Simulation summary

- bare ruthenium(0001), reaction C7H18NSi* → CH2* + C6H16NSi* at a full inhibitor layer of (diethylamino)trimethylsilane (bound by SiMe3(NEt2) → SiC7H18N* + ½ H2; 1.9 per nm²), cell footprint 1.57 nm²: optB88-vdW//r2SCAN+rVV10 (remark: r2SCAN+rVV10 missed its lab check on layers' densities and losses; the products may lie far above their lowest places) reaction energy with products adsorbed 0.03 eV
- Mo(110) surface covered by half a monolayer of oxygen on triply coordinated sites in a (2×1) pattern, reaction Ru(tmm)(CO)3 → Ru(CO)3* + tmm* (Ru(tmm)(CO)3 = tricarbonyl(trimethylenemethane)ruthenium), cell footprint 1.12 nm²: optB88-vdW//r2SCAN+rVV10 (remark: not checked against measurements) reaction energy before product desorption, relative to the separated reactants, with the surface annealed -0.82 eV
- amorphous HfO2 with 6.7 OH/nm², reaction O-H* + acetone → O-(acetone·H)*, cell footprint 1.19 nm²: r2SCAN+rVV10 (remark: not checked against measurements; includes a surface proton's move; one patch of a glass that a learned potential made) ΔE, separated reactants → adsorbed products -0.60 eV
- OCH3-terminated α-cristobalite SiO2(101) (4.9 OCH3/nm²), reaction Ru(tmm)(CO)3 → Ru(tmm)(CO)2* + CO (Ru(tmm)(CO)3 = tricarbonyl(trimethylenemethane)ruthenium), cell footprint 1.63 nm²: optB88-vdW//r2SCAN+rVV10 (remark: not checked against measurements) ΔE, separated reactants → adsorbed products 0.80 eV, overall energy change of reaction from isolated reactants to isolated products 1.00 eV, energy required to desorb the gaseous product 0.20 eV
- TiN(111) capped by 1 ML O in the next-layer N positions, with one in three O bearing H, reaction O-H* + Ru(C6H6)(chd) → O-Ru(C6H6)(chd·H)* (Ru(C6H6)(chd) = (benzene)(1,3-cyclohexadiene)ruthenium), cell footprint 0.93 nm²: rev-vdW-DF2//r2SCAN+rVV10 (remark: not checked against measurements) reaction energy before product desorption, relative to the separated reactants, with the surface annealed -0.30 eV
- wurtzite CoO(0001) with 5.7 bridging OH per nm² (a model of cobalt's native oxide), carrying the product of Ru(dmbd)(CO)3 → Ru(dmbd)(CO)2* + CO, reaction Ru(dmbd)(CO)2* + H2 → Ru(dmbd)(CO)2(H2) (which leaves the surface), 1.40 nm² cell: r2SCAN+rVV10 (remark: not checked against measurements; other bonds change too) ΔE, separated reactants → adsorbed products 0.15 eV, overall energy change of reaction from isolated reactants to isolated products 1.63 eV, energy required to desorb the gaseous product 1.48 eV
- amorphous MoO3 with 4.1 OH/nm² (model of the native oxide on Mo), reaction Ru(tmm)(CO)3 → Ru(tmm)(CO)2* + CO (Ru(tmm)(CO)3 = tricarbonyl(trimethylenemethane)ruthenium) at a full inhibitor layer of butanethiol (bound by BuSH + OH* → C4H9S* + H2O; 4.1 per nm²), less one molecule per cell,, cell footprint 1.46 nm²: rev-vdW-DF2//r2SCAN+rVV10 (remark: not checked against measurements; one patch of a glass that a learned potential made) ΔE, separated reactants → adsorbed products 1.15 eV, overall energy change of reaction from isolated reactants to isolated products 1.33 eV
- bare W(110), reaction MoCl5 → MoCl5* (between the inhibitors) at a full inhibitor layer of butanethiol (bound by BuSH → C4H9S* + ½ H2; 6.1 per nm²), less one molecule per cell,, 1.48 nm² cell: r2SCAN+rVV10 (remark: not checked against measurements; the inhibitors move aside, over an unknown barrier; the reference layer relaxed to a lower form) ΔE, separated reactants → adsorbed products -4.31 eV
- bare copper(111), reaction Mo(PhEt)2 → C16H19Mo* + H* (by C-H scission; Mo(PhEt)2 = bis(ethylbenzene)molybdenum), cell footprint 1.48 nm²: r2SCAN+rVV10 (remark: not checked against measurements; a structure isn't fully relaxed) ΔE, separated reactants → adsorbed products -1.86 eV
- bare cobalt(0001), reaction Ru(tmm)(CO)3 → Ru(tmm)(CO)2* + CO* (Ru(tmm)(CO)3 = tricarbonyl(trimethylenemethane)ruthenium) at a full inhibitor layer of butanal (bound by butanal → C4H7O* + ½ H2; 6.1 per nm²), less one molecule per cell,, cell footprint 1.47 nm²: optB88-vdW//r2SCAN+rVV10 (remark: not checked against measurements; a spectator ligand has slipped on or left its metal; the inhibitors move aside, over an unknown barrier; the reference layer relaxed to a lower form) ΔE, separated reactants → adsorbed products 0.58 eV
- model Ru native oxide: disordered RuO2 overlayer on Ru(0001), 3.8 OH per nm², reaction RuCpEt(CO)2 → C9H9O2Ru* + H* (by C-H scission; RuCpEt(CO)2 = dicarbonyl(cyclopentadienyl)(ethyl)ruthenium), cell footprint 1.57 nm²: rev-vdW-DF2//r2SCAN+rVV10 (remark: not checked against measurements; its electronic state is in doubt; one patch of a glass that a learned potential made) ΔE, separated reactants → adsorbed products -1.43 eV
- hydroxylated monoclinic ZrO2(-111), with 4.5 bridging OH per nm², carrying the product of Ru(acac)2(CO)2 → Ru(acac)(CO)2* + acac*, reaction Ru(acac)(CO)2* + H2 → RuH(CO)2* + Hacac, cell footprint 1.33 nm²: rev-vdW-DF2//r2SCAN+rVV10 (remark: not checked against measurements; the precursor's own reaction is doubtful) ΔE, separated reactants → adsorbed products 1.20 eV, overall energy change of reaction from isolated reactants to isolated products 1.49 eV, energy required to desorb the gaseous product 0.29 eV
- bare platinum(111), reaction Hf(NMe2)4 → C8H23HfN4* + H* (by C-H scission; Hf(NMe2)4 = tetrakis(dimethylamido)hafnium) at a full inhibitor layer of butanal (bound by butanal → C4H7O* + ½ H2; 5.4 per nm²), less one molecule per cell,, cell footprint 1.67 nm²: r2SCAN+rVV10 (remark: not checked against measurements; a product has no bond to the surface, and might desorb; the reference layer relaxed to a lower form) ΔE, separated reactants → adsorbed products -0.36 eV
- amorphous Al2O3 with 7.2 OH/nm², reaction [C6H5FN]* + MoCl5 → Cl* + [C6H5FN]MoCl4 at a full inhibitor layer of FC6H4NH2 (bound by FC6H4NH2 + OH* → C6H5NF* + H2O; 3.6 per nm²), cell footprint 1.11 nm²: optB88-vdW//r2SCAN+rVV10 (remark: not checked against measurements; in the adsorbed product the ligand only bridges to the surface; one patch of a glass that a learned potential made; the slab has a lower form) ΔE, separated reactants → adsorbed products 0.32 eV
- amorphous Ta2O5 surface with 4.7 OH per nm², after Ru(cymene)(chd) adsorption via H transfer from O-H* to chd, giving O-Ru(cymene)(chd·H)*, reaction Ru(cymene)(chd·H)* + H2 → Ru(chd·H)(H2)* + cymene (with the co-reactant's H-H bond parted), cell footprint 1.27 nm²: optB88-vdW//r2SCAN+rVV10 (remark: not checked against measurements; one patch of a glass that a learned potential made; the slab has a lower form) ΔE, separated reactants → adsorbed products -0.03 eV, overall energy change of reaction from isolated reactants to isolated products 1.23 eV, energy required to desorb the gaseous product 1.26 eV
- OH/H-terminated Si(100)-(2×1) (one of each per dimer, all OH on the same side of the dimer row), reaction O-[C3H9Si]* + Hf(NMe2)4 → O-Hf(NMe2)3* + [C3H9Si]NMe2 (Hf(NMe2)4 = tetrakis(dimethylamido)hafnium) at a full inhibitor layer of (dimethylamino)trimethylsilane (bound by SiMe3(NMe2) + H* → SiC3H9* + C2H7N; 3.4 per nm²), less one molecule per cell,, cell footprint 1.18 nm²: optB88-vdW//r2SCAN+rVV10 (remark: not checked against measurements) ΔE, separated reactants → adsorbed products 0.06 eV
- H/Si0.5Ge0.5(100)-(2×1) (two H per dimer, one on each atom), reaction Si-H* + HfCp(NMe2)3 → Si-Hf(C5H5)(NMe2)2* + HNMe2 (HfCp(NMe2)3 = (cyclopentadienyl)tris(dimethylamido)hafnium), cell footprint 1.22 nm²: r2SCAN+rVV10 (remark: not checked against measurements; one random arrangement of the alloy) ΔE, separated reactants → adsorbed products -0.61 eV, overall energy change of reaction from isolated reactants to isolated products -0.17 eV, energy required to desorb the gaseous product 0.44 eV
- bare NiAl(110) surface, reaction Ru(EtCp)2 → Ru(EtCp)* + EtCp* (Ru(EtCp)2 = bis(ethylcyclopentadienyl)ruthenium), cell footprint 0.92 nm²: r2SCAN+rVV10 (remark: not checked against measurements) reaction energy before product desorption, relative to the separated reactants, with the surface annealed -0.51 eV